Computed values

Crystal; Space group; System; Method; Remark; Result
Ru (ruthenium); P6₃/mmc; interstitial O at the coherent twin boundary on (10-12); r2SCAN; "not checked against measurements; may be too low, as whole planes slid"; segregation energy at the lowest-energy site in the fault (negative = bound) -1.221 eV
Pt (platinum); Fm-3m; In on Pt's site at the coherent twin boundary on (111); r2SCAN; not checked against measurements; "segregation energy at the site closest to the fault plane (negative = bound) -0.038 eV; E_seg at the most stable site near the fault, negative for binding -0.069 eV"
S_Si defect 1.4 Å beneath the Si-terminated MnP-type RhSi(011) surface; -; lattice constants ordered b < a < c, sulfur displaced from the site upon relaxation; BEEF-vdW on rescaled rev-vdW-DF2 geometries; "the same calculation in rev-vdW-DF2 missed its lab check on pure metals; reference state: run without spin, though it may be magnetic"; energy change on moving the impurity to this site from an equivalent site 4.2 Å below the surface -0.61 eV
MoSi₂ (molybdenum disilicide); I4/mmm; Mg on Mo's site at the stacking fault on (110), rigid-body shift (1/4)[1-11]; RPBE on r²SCAN geometries; not checked against measurements; "segregation energy at the site closest to the fault plane (negative = bound) 0.227 eV; E_seg at the most stable site near the fault, negative for binding -0.146 eV"
RhAl; Pm-3m; V on Al's site at the antiphase boundary on (110), with a shift of 1/2[1-11], after sliding sideways from the ideal structure; PBEsol on r²SCAN geometries; "not checked against measurements; the guest's magnetic state differs between sites"; segregation energy at the site closest to the fault plane (negative = bound) -0.616 eV
GaSb (gallium antimonide); F-43m; In on Ga's site at the intrinsic stacking fault on (111), defect charge of 0; HSE06 on r²SCAN geometries; not checked against measurements; segregation energy at the site closest to the fault plane (negative = bound) -0.028 eV
W (tungsten); Im-3m; Rh on W's site at the top of the slip by 1/2[1-11] on (110); PBEsol on r²SCAN geometries; not checked against measurements; segregation energy at the site closest to the fault plane (negative = bound) -1.012 eV
AlN (aluminum nitride); P6₃mc; interstitial H at the I2 stacking fault on (0001), defect charge of +1; r2SCAN; not checked against measurements; "minimum segregation energy over sites in the planar fault, for the side of the polar fault on which the defect has the lower energy, negative if bound to the fault -0.002 eV; minimum segregation energy over sites near the planar fault, for the side of the polar fault on which the defect has the lower energy, negative if bound to the fault -0.029 eV"
WSi2; I4/mmm; Ge on Si's site at the stacking fault on (110), with a shift of 1/4[1-11]; RPBE on r²SCAN geometries; not checked against measurements; "segregation energy at the site closest to the fault plane (negative = bound) 0.047 eV; E_seg at the most stable site near the fault, negative for binding -0.002 eV"
Hf; P63/mmc; Ta on Hf's site at the I2 stacking fault on (0001); PBEsol on r²SCAN geometries; not checked against measurements; segregation energy at the site closest to the fault plane (negative = bound) -0.162 eV
GaAs; F-43m; Zr on Ga's site at the antiphase boundary on (110), after sliding sideways from the ideal structure, charge +1; PBEsol on rescaled r²SCAN geometries (VASP); not checked against measurements; "segregation energy at the site closest to the fault plane (negative = bound) 0.317 eV; E_seg at the most stable site near the fault, negative for binding -0.067 eV"
CdS (cadmium sulfide); P6₃mc; interstitial H at the I2 stacking fault on (0001), defect charge of +1; r2SCAN; not checked against measurements; "minimum segregation energy over sites in the planar fault, for the side of the polar fault on which the defect has the lower energy, negative if bound to the fault 0.003 eV; minimum segregation energy over sites near the planar fault, for the side of the polar fault on which the defect has the lower energy, negative if bound to the fault -0.012 eV"
SiC; F-43m; S on Si's site at the antiphase boundary on (110), after sliding sideways from the ideal structure, charge 0; PBEsol on r²SCAN geometries; not checked against measurements; segregation energy at the site closest to the fault plane (negative = bound) -1.807 eV
Al (aluminum); Fm-3m; P on Al's site at the top of the slip by 1/6[11-2] on (111); r2SCAN; not checked against measurements; "segregation energy at the site closest to the fault plane (negative = bound) -0.183 eV; change in fault energy per 1% of sites, estimated for a dilute random solid solution -11.2 mJ/m²"
TiSi₂ (titanium disilicide); Fddd; Si on Ti's site at the stacking fault on (001), fault vector 1/4[110], cell axes ordered b < a < c; r2SCAN; "not checked against measurements; a lower structure may be missing"; segregation energy at the site closest to the fault plane (negative = bound) -0.309 eV
AlSb; F-43m; C on Al's site at the intrinsic stacking fault on (111), charge +1; r²SCAN (VASP); "not checked against measurements; uncertain by about 0.005 eV from the potential step across the fault"; "dopant segregation energy at the site closest to the fault plane, taken from the side of the polar fault with the lower dopant energy, negative values meaning segregation is favored 0.018 eV; minimum segregation energy over sites near the planar fault, for the side of the polar fault on which the defect has the lower energy, negative if bound to the fault -0.017 eV"
Cu (copper); Fm-3m; Pt on Cu's site at the coherent twin boundary on (111); r2SCAN; not checked against measurements; "segregation energy at the site closest to the fault plane (negative = bound) 0.000 eV; E_seg at the most stable site near the fault, negative for binding -0.005 eV"
GaP (gallium phosphide); F-43m; interstitial H at the antiphase boundary on (110), after a lateral shift from the ideal structure, charge state +1; r²SCAN (VASP); not checked against measurements; segregation energy at the lowest-energy site in the fault (negative = bound) -0.728 eV
substitutional Sb at the Nb site 1.2 Å below the Si-terminated NbSi₂(10-12) surface; -; Sb moves off-site on relaxation; r²SCAN+rVV10 on rescaled rev-vdW-DF2 geometries; "the same calculation in rev-vdW-DF2 missed its lab check on pure metals; reference state: metastable, as a structure with a displaced host atom lies lower"; energy change on moving the impurity to this site from an equivalent site 4.1 Å below the surface -3.35 eV
Ta (tantalum); Im-3m; interstitial N at the coherent twin boundary on (112), after shear displacement parallel to the boundary plane, starting from the ideal structure; r2SCAN; "not checked against measurements; may be too low, as whole planes slid; may not be converged with the cell's size"; segregation energy at the lowest-energy site in the fault (negative = bound) -0.561 eV
InSb (indium antimonide); F-43m; Ti on In's site at the intrinsic stacking fault on (111), defect charge of +1; HSE06 on r²SCAN geometries (VASP); "not checked against measurements; uncertain by about 0.005 eV from the potential step across the fault"; dopant segregation energy at the site closest to the fault plane, taken from the side of the polar fault with the lower dopant energy, negative values meaning segregation is favored -0.068 eV
Si; Fd-3m; interstitial He at the intrinsic stacking fault on (111), charge 0; r²SCAN (VASP); not checked against measurements; segregation energy at the lowest-energy site in the fault (negative = bound) -0.343 eV
Mo (molybdenum); Im-3m; Os on Mo's site at the coherent twin boundary on (112); PBEsol on r²SCAN geometries; not checked against measurements; "segregation energy at the site closest to the fault plane (negative = bound) -0.380 eV; E_seg at the most stable site near the fault, negative for binding -0.397 eV"
Ag (silver); Fm-3m; Se on Ag's site at the coherent twin boundary on (111); PBEsol on rescaled r²SCAN geometries (VASP); not checked against measurements; segregation energy at the site closest to the fault plane (negative = bound) -0.044 eV
substitutional As at the Ta site 0.8 Å below the Si-terminated TaSi₂(10-12) surface; -; As moves off-site on relaxation; rev-vdW-DF2; "this method missed its lab check on pure metals; reference state: metastable, as a structure with a displaced host atom lies lower"; energy change on moving the impurity to this site from an equivalent site 4.2 Å below the surface -2.65 eV
Re (rhenium); P6₃/mmc; Zr on Re's site at the I2 stacking fault on (0001); r2SCAN; not checked against measurements; segregation energy at the site closest to the fault plane (negative = bound) -0.758 eV
substitutional In at the Ni site 0.3 Å below the Ni/Si-terminated NiSi(111) surface; -; lattice constants ordered b < a < c, indium displaced from the site upon relaxation; rev-vdW-DF2; "this method missed its lab check on pure metals; metastable, as the impurity lies lower away from the site; reference state: metastable, as a structure with a displaced host atom lies over 1 eV lower"; energy change on moving the impurity to this site from an equivalent site 4.0 Å below the surface -2.65 eV
AlAs (aluminum arsenide); F-43m; Ca on Al's site at the intrinsic stacking fault on (111), defect charge of -1; HSE06 on r²SCAN geometries; not checked against measurements; dopant segregation energy at the site closest to the fault plane, taken from the side of the polar fault with the lower dopant energy, negative values meaning segregation is favored -0.122 eV
InN (indium nitride); P6₃mc; Mn on In's site at the I2 stacking fault on (0001), defect charge of -1; HSE06 on r²SCAN geometries; not checked against measurements; "dopant segregation energy at the site closest to the fault plane, taken from the side of the polar fault with the lower dopant energy, negative values meaning segregation is favored 0.073 eV; minimum segregation energy over sites near the planar fault, for the side of the polar fault on which the defect has the lower energy, negative if bound to the fault -0.018 eV"
Ir; Fm-3m; interstitial F at the intrinsic stacking fault on (111); r2SCAN; not checked against measurements; segregation energy at the lowest-energy site in the fault (negative = bound) -0.080 eV
Au (gold); Fm-3m; In on Au's site at the top of the slip by 1/6[11-2] on (111); RPBE on r²SCAN geometries; not checked against measurements; segregation energy at the site closest to the fault plane (negative = bound) -0.052 eV
GaN (gallium nitride); P6₃mc; Ca on Ga's site at the extrinsic stacking fault on (0001), defect charge of -1; HSE06 on r²SCAN geometries; not checked against measurements; "dopant segregation energy at the site closest to the fault plane, taken from the side of the polar fault with the lower dopant energy, negative values meaning segregation is favored 0.356 eV; minimum segregation energy over sites near the planar fault, for the side of the polar fault on which the defect has the lower energy, negative if bound to the fault 0.150 eV"